Computed values

Crystal, Case, Functional, Remark, Shortest cell edge in the pseudocubic setting [Å], "Pseudocubic lattice parameter bpc, with apc ≤ bpc ≤ cpc [Å]", Long-axis lattice parameter of the pseudocubic cell [Å]
monoclinic (P21/c) Hf0.5Zr0.5O2 with Mg on 3.12% of the cation sites and compensating vacancies on 1.56% of the O sites, "clamped to the polar phase's (111) plane at -1% biaxial strain, in its own lowest orientation, one quasi-random Zr16Hf15MgO63 cell", DFT (LDA), not checked against measurements; the monoclinic phase is strongly distorted, 5.010, 5.117, 5.295
cation-codoped polar orthorhombic ZrO2 containing Y (6.25% of cation sites) and Ta (6.25% of cation sites), "clamped to the polar phase's (001) plane at 0% biaxial strain, in its own lowest orientation, one quasi-random Zr28Y2Ta2O64 cell", DFT (LDA), not checked against measurements, 5.024, 5.039, 5.216
tetragonal (P42/nmc) ZrO2 with uncompensated O vacancies on 1.56% of the O sites, "stress-free, Zr32O63 cell", DFT-PBEsol, not checked against measurements, 5.067, 5.067, 5.173
Sr-doped antipolar orthorhombic Pbca ZrO2 with 3.12% Sr on the cation sites and 1.56% charge-compensating O vacancies on the O sites, "clamped to the polar phase's (001) plane at +3% biaxial strain, in its own lowest orientation, one quasi-random Zr31SrO63 cell", DFT-PBEsol, not checked against measurements, 4.912, 5.207, 5.425